| crystal | space group | case | theory | remark | result |
|---|---|---|---|---|---|
| Ti4Ba2O9F2 | #12 | substitutional Cr on the Ti site (Cr(Ti)), 4i site at (0.17, 0, 0.23) | r2SCAN with HSE06 band edges | further charges may be stable | unpaired electrons (charge +2) 0.00; unpaired electrons (charge +1) 1; unpaired electrons (charge 0) 2; unpaired electrons (charge -1) 3 |
| Zn5Se4S | R3m | S vacancy | DD-RSH-CAM | further charges may be stable | transition level above valence band (+2/0) 1.70 eV; transition level below conduction band (+2/0) 1.38 eV; transition level above valence band (0/-2) 2.89 eV; transition level below conduction band (0/-2) 0.19 eV |
| Au2La3Ca | #26 | (011) surface plane, terminated by Au over CaLa | r²SCAN | - | work function 2.92 eV |
| ordered Hg0.25Cd0.75Cl2 | #166 | - | r2SCAN+rVV10 with HSE06 band edges | - | n type limit below conduction band 0.80 eV |
| UH12C8O6 | P-1 | (111) surface, ending in O (out of CO) over H, C, O, H, HCO, C (out of CO) and H, from the bulk band edges | HSE06 | - | ionization energy 9.58 eV |
| Cu3SrO4 | #65 | (111) surface plane, terminated by O over Cu, O and SrCu | r²SCAN | - | moment within spheres of topmost atoms (Cu) 0.48 μB |
| ordered Zr0.75Ti0.25O2 | #121 | Ti-on-Zr antisite defect (Ti(Zr)), 4d position, fractional coordinates 0, 0.5, 0.25 | DD-RSH-CAM | - | transition level above valence band (+3/+2) 1.39 eV; transition level below conduction band (+3/+2) 4.74 eV; transition level above valence band (+2/0) 1.59 eV; transition level below conduction band (+2/0) 4.55 eV; transition level above valence band (0/-1) 4.09 eV; transition level below conduction band (0/-1) 2.05 eV |
| Fe6CrGe | #123 | (101) surface plane, terminated by half a layer of CrGe over 2 Fe | r²SCAN | - | moment within spheres of topmost atoms (Cr) 3.64 μB; moment within spheres of topmost atoms (Fe) 3.02 μB |